First-principles data

Formula; Space group; System; Functional; Remark; Result
triclinic Ge13SiC2; P1; Sb atom occupying a Ge lattice site (site 2 of 13), 1 in 26; r²SCAN; -; calculated energy separation between the highest filled and lowest empty states 0.000 eV
rhombohedral RbTlI2; R3m; -; HISS; -; calculated band gap 3.90 eV
(010)-oriented monoclinic Zr3C2O surface; C2/m; 4.9 Å film; GGA-PBEsol; -; surface formation energy 2.55 J m-2
(11-20)-oriented rhombohedral Al5P3AsSb surface; R3m; 6.0 Å film; mTASK; -; ionization potential 5.27 eV
IrSiTe; P21/c; (100) surface, 17.3 Å film; GGA-PBEsol; -; electron affinity χ 4.72 eV
(110)-oriented tetragonal Fe5Pt4Pd surface; P4/mmm; 7.6 Å film; GGA-PBEsol; -; magnetic moment per atom 1.70 μB/atom
monoclinic Sc3IrRhCu; C2/m; -; r²SCAN; -; "electronic density of states near the Fermi level (within about 0.4 eV) 0.522 states/eV per atom; mixing energy relative to Sc3Ir2Cu and Sc3Rh2Cu in the Cmmm structure -4.780 meV/atom"
tetragonal MnCoGa2; P4/mmm; Ir atom occupying a Co lattice site, 1 in 8; r²SCAN; doubtful; "electronic density of states near the Fermi level (within about 0.4 eV) 0.491 states/eV per atom; spin polarization P close to the Fermi level -13.22 %; total spin moment m_s of the cell 20.85 Bohr magnetons; maximum site-projected spin moment 3.405 Bohr magnetons"
rhombohedral Nb2W5; R-3m; -; GGA-PBEsol; -; compression modulus 280 GPa
hexagonal CsGdS2; P63/mmc; neutral vacant Cs site, 32-atom cell, from the pure elements; SevenNet-0 (machine-learned potential); -; E_form 2.08 eV
tetragonal AgAlTe2; I-42d; W atom occupying an Al lattice site, 1 in 8; GGA-PBEsol; -; "total spin moment m_s of the cell 1 Bohr magnetons; maximum site-projected spin moment 0.609 Bohr magnetons"
Y3LuSi4; Cm; -; r²SCAN; -; atomic volume 21.3 Å^3/atom
SrHfP2; R3m; Ge substituting for P (6-fold site), 1 in 14; HISS; -; electronic density of states near the Fermi level (within about 0.4 eV) 0.167 states/eV per atom
tetragonal CsNaSb; I4/mmm; -; r²SCAN; -; heat of formation -0.54 eV per atom
rhombohedral Ag3CuCo2Sn2; R-3m; neutral antisite Cu on the Co sublattice, 32-atom cell; HSE; doubtful; "total spin moment m_s of the cell 12.18 Bohr magnetons; maximum site-projected spin moment 1.921 Bohr magnetons"
(110)-oriented monoclinic KAg3Te2 surface; C2/m; 8.6 Å film; MS-B86bl; -; electron affinity χ 2.83 eV
ZrPtSSe3; -; Y atom occupying a Zr lattice site in a sheet, 1 in 6; HSE; doubtful; WF 5.79 eV
monoclinic Hg2Mo2O7; P2/c; vanadium atom occupying a Mo lattice site, 1 in 8; HSE; doubtful: it includes the strain energy of another functional's geometry; substitutional energy 1.20 eV
TiCu2Ga; Fm-3m; (110) surface, 8.4 Å film; HSE03; -; WF 4.67 eV
orthorhombic TiOCl; Pmmn; freestanding sheet, 2 layers; r2SCAN+D3(BJ); -; WF 5.15 eV
monoclinic NbWMo2Te8; Pm; Se atom occupying a Te lattice site (site 7 of 8), 1 in 32; r2SCAN+D3(BJ); -; substitutional energy -0.39 eV
monoclinic Cu2CdSiTe3S; Pc; -; r²SCAN; -; atomic volume 25.6 Å^3/atom
orthorhombic NbW4Mo; Amm2; Ta atom occupying a Nb lattice site, 1 in 6; SOGGA11; -; electronic density of states near the Fermi level (within about 0.4 eV) 0.447 states/eV per atom
Pt3Cu; P4/mmm; (110) surface, 5.8 Å film; vdW-DF2; -; WF 5.77 eV
Ba3FeSn2O9; P-3m1; -; HSE; -; calculated band gap 0.00 eV
trigonal Hf4ZrS10; P-3m1; neutral Zr self-interstitial, 60-atom cell, from the pure elements; SevenNet-0 (machine-learned potential); doubtful: it includes the strain energy of another functional's geometry; E_form -2.17 eV
rhombohedral GeP; R-3m; freestanding sheet, 1 layer; MS1; -; electron affinity χ 4.26 eV
hexagonal CaYPt4Sn2; P-6m2; neutral vacant Pt site (next to 1 Ca, 4 Pt, 3 Sn and 3 Y), 32-atom cell, from the pure elements; LDA; doubtful: it includes the strain energy of another functional's geometry; E_form 1.67 eV
(010)-oriented orthorhombic NbPd2 surface; Immm; 11.7 Å film; GGA-PBEsol; -; WF 4.47 eV
VRuCoGa; P4mm; (110) surface, 6.3 Å film; MVS; -; magnetic moment per atom 0.05 μB/atom
Hf3Ta2S5Se5; P3m1; neutral Ta vacancy (site 1 of 2), 45-atom cell; HSE06+D3(BJ); -; electronic density of states near the Fermi level (within about 0.4 eV) 0.173 states/eV per atom
Hf4C3O; Cmmm; N substituting for C (site 1 of 2), 1 in 12; HSE; -; electronic density of states near the Fermi level (within about 0.4 eV) 0.188 states/eV per atom